Simulation summary

Compound & Symmetry & Case & Functional & Remark & Result \\
\hline
SrRh2As2 & I4/mmm & (100) surface, 8.1 Å film & MGGAC & - & density of states within about 0.2 eV of the Fermi energy 0.324 states/eV per atom \\
Zr$_5$AlSn$_2$ & C2/c & - & SG4 & - & density of states within about 0.4 eV of the Fermi energy 0.984 states/eV per atom \\
Sc$_3$C(11$\bar{2}$0) & R$\bar{3}$m & 6.5 Å thick & GGA-PBEsol & - & density of states within about 0.2 eV of the Fermi energy 1.149 states/eV per atom \\
Mg$_3$Cu$_8$Zn & Cm & - & DFT-LDA & - & density of states within about 0.4 eV of the Fermi energy 0.356 states/eV per atom \\
GdCuGe & P6$_3$/mmc & - & PET-OMat-S (machine-learned potential) & - & c$_{44}$ 54.87 GPa; ν (Hill average) 0.237; polycrystalline longitudinal sound velocity 4.259 km/s; shear sound speed (polycrystalline) 2.500 km/s; θ$_D$ from elastic constants 305.2 K \\
Pt$_3$Pd$_2$Zn$_4$(11$\bar{2}$0) & P$\bar{3}$m1 & 6.4 Å thick & OFR2 & doubtful: it includes the strain energy of another functional's geometry & surface energy 1.49 J m-2 \\
K$_5$LiSb$_2$ & R$\bar{3}$m & - & WC & doubtful & harmonic mean of the directional hole effective masses 1.119 m_0 \\
SrAg$_6$Zn$_6$ & C2/m & - & r2SCAN meta-GGA & - & cell length a 10.67 Å; unit cell dimension b 9.272 Å; lattice parameter c 5.155 Å \\
Hf$_6$Zn$_4$InPb & I4/mmm & - & vdW-DF2 & - & density of states within about 0.4 eV of the Fermi energy 0.849 states/eV per atom; enthalpy of mixing ΔH$_{mix}$ from the P4/mmm end members Hf$_3$Zn$_2$In and Hf$_3$Zn$_2$Pb 1.433 meV per atom \\
YSc$_4$AlN$_6$ & Pmmm & In substitutional on Sc ($\mathrm{In_{Sc}}$) (site 1 of 2), 1/8 substitution & sX-LDA & - & calculated maximum bandgap in the neighbourhood of the Fermi energy 1.276 eV; calculated energy of the lowest unoccupied state relative to the highest occupied state 1.276 eV \\
Sr$_3$Al$_2$SnGe(100) & Imm2 & 8.7 Å thick & v2-sregTM & - & WF 3.34 eV \\
Na$_3$NbS$_2$Se$_2$ & Fmm2 & neutral vacancy on the Nb sublattice ($\mathrm{V_{Nb}}$), 32-atom simulation cell, with respect to the elemental phases & HSE06 hybrid DFT & - & formation enthalpy 4.69 eV \\
MgGaAlO4 & C2/m & neutral O vacancy (next to 3 Ga and 2 Mg), 42-atom cell & HSE06 hybrid DFT & - & calculated maximum bandgap in the neighbourhood of the Fermi energy 4.237 eV; calculated energy of the lowest unoccupied state relative to the highest occupied state 4.237 eV \\
Cr$_4$N(010) & Fdd2 & 6.9 Å thick & PET-OMat-S (machine-learned potential) & - & surface energy 2.79 J m-2 \\
RuIrPd(11$\bar{2}$0) & P3m1 & 6.8 Å thick & r2SCAN+SOC & - & calculated energy gap 0.00 eV \\
Mo2ReSnS8 & Imm2 & W substituting for Mo, 1 in 4 & r2SCAN+rVV10 & - & density of states within about 0.4 eV of the Fermi energy 0.095 states/eV per atom \\